compound; case; functional; remark; shift of the conduction band edge on doping (aligned at the host's cores) [eV]; spectral weight kept by the conduction band edge [%]; share of the conduction band edge on Hg [%]; spin splitting of the conduction band edge (minority minus majority) [eV]
GaN (P63mc) with Hg on 1.39% of the Ga sites (6.1×10²⁰ cm⁻³); periodic array of neutral dopants, at the undoped r2SCAN lattice, no spin-orbit coupling; LAK on r2SCAN geometries; "not checked against measurements; its carriers are neither clearly free nor bound"; -0.020; 99; 1.6; 0.019